Within RPBE, a Hf3AlN(1 1 0) slab in Cmcm (thickness t = 12.6 Å) (remark: doubtful: it includes the strain energy of another functional's geometry) is found to have a surface energy of 2.2 J/m².
a NbWO4(0 1 0) slab in Cmmm (thickness t = 10.7 Å) was studied in PET-OMAD-S (machine-learned potential), where its surface energy equals 1.4 J/m².
a K2PtS2(0 1 0) slab in Immm (thickness t = 6.9 Å) was studied in RPBE (remark: doubtful: it includes the strain energy of another functional's geometry), where its surface energy equals 0.4 J/m².
a rhombohedral LaOF(0001) slab in R-3m (thickness t = 13.4 Å) was studied in DFT-r2SCAN, where its surface energy equals 0.9 J/m².
a CoAgAl4(11-20) slab in R-3m (thickness t = 4.1 Å) was studied in DFT-r2SCAN (remark: doubtful: it includes the strain energy of another functional's geometry), where its surface energy equals 1.3 J/m².
a PdNiGe2(0 1 0) slab in Pmc21 (thickness t = 6.0 Å) was studied in DFT-PBEsol, where its surface energy equals 1.7 J/m².
a B3AlN4(11-20) slab in P3m1 (thickness t = 5.4 Å) was studied in SevenNet-l3i5 (machine-learned potential), where its surface energy equals -0.3 J/m².
a Ti2ZnSi(1 1 0) slab in Pmmm (thickness t = 9.0 Å) was studied in DFT-PBE, where its surface energy equals 1.6 J/m².
Within DFT-PBE, a Hf2Zr2CN3(11-20) slab in R3m (thickness t = 6.4 Å) (remark: doubtful: it includes the strain energy of another functional's geometry) is found to have a surface energy of 3.0 J/m².
Within PET-OMat-S (machine-learned potential), a MnFeGe2(0 0 1) slab in P21 (thickness t = 4.7 Å) is found to have a surface energy of 1.0 J/m².
Within PET-MAD-S 1.6 (machine-learned potential), a PbSiGe2(11-20) slab in R3m (thickness t = 4.2 Å) is found to have a surface energy of 0.7 J/m².
Within DFT-PBEsol, a TaVC2(1 1 0) slab in P4/mmm (thickness t = 6.5 Å) is found to have a surface energy of 1.7 J/m².
The (010) surface of GeSe2 in Fdd2 (21.3 Å film) was studied in PBE+D3 (remark: doubtful: it includes the strain energy of another functional's geometry), where its surface energy equals 0.3 J/m².
Within DFT-PBEsol, a NbZrN2(11-20) slab in P-6m2 (thickness t = 9.1 Å) is found to have a surface energy of 2.7 J/m².
a TaWN2(1 0 0) slab in Imm2 (thickness t = 5.8 Å) was studied in DFT-PBE, where its surface energy equals 2.3 J/m².
a KO3Cl phase II(11-20) slab in R3m (thickness t = 11.4 Å) was studied in MACE-MPA-0 (machine-learned potential), where its surface energy equals 0.2 J/m².
Experiment gives Ta (Im-3m) a mean surface energy of 2.5 J/m² (solid at melting point). a body-centered cubic Ta(1 1 0) slab (thickness t = 9.3 Å) was studied in EAM (force field), where its surface energy equals 2.0 J/m².
a B32 LiCd(1 1 1) slab (thickness t = 3.8 Å) was studied in DFT-PBEsol, where its surface energy equals 1.1 J/m².
The (101) surface of CuO in P42/mmc (10.1 Å film) was studied in DFT-PBE (remark: doubtful: it includes the strain energy of another functional's geometry), where its surface energy equals 0.6 J/m².
a MgAl(11-20) slab in R-3m (thickness t = 9.1 Å) was studied in DFT-PBE, where its surface energy equals 0.7 J/m².
a La2CdSi(0 1 0) slab in Amm2 (thickness t = 6.8 Å) was studied in DFT (LDA) (remark: doubtful: it includes the strain energy of another functional's geometry), where its surface energy equals 1.1 J/m².
The (10-10) surface of SiGe5C6 in P31m (4.8 Å film) was studied in PET-OMat-S (machine-learned potential), where its surface energy equals 1.1 J/m².
an ordered Ga0.5Al0.5P0.75As0.25(0 1 0) slab in Cm (thickness t = 5.9 Å) was studied in DFT-PBE, where its surface energy equals 0.8 J/m².
Within DFT-PBEsol, a rock-salt LiCl(0 0 1) slab in Fm-3m (thickness t = 7.7 Å) is found to have a surface energy of 0.2 J/m².